{"compound": "AgNCO", "space_group": "P2_1/m", "system": "substitutional Co impurity at the Ag site (CoAg), site fraction 1/8", "method": "N12", "net spin moment of the cell [μB]": 2, "largest spin moment on one atom [μB]": 1.847}
{"compound": "La2CN3Cl", "space_group": "Cmmm", "system": "neutral La vacancy (6-fold site), 28-atom cell", "method": "r2SCAN+rVV10", "net spin moment of the cell [μB]": 1, "largest spin moment on one atom [μB]": 0.191}